Computed values

Calculations on conduction electrons in rhombohedral Al4C3 (space group R-3m, no. 166) with HSE06 + spin-orbit coupling yield a Seebeck coefficient at 900 K and a carrier concentration of 1e+18 cm⁻³ of -665 μV K⁻¹, a Seebeck coefficient at 900 K and a carrier concentration of 1e+19 cm⁻³ of -467 μV K⁻¹, a Seebeck coefficient at 900 K and a carrier concentration of 1e+20 cm⁻³ of -273 μV K⁻¹ and a Seebeck coefficient at 900 K and a carrier concentration of 1e+21 cm⁻³ of -94 μV K⁻¹.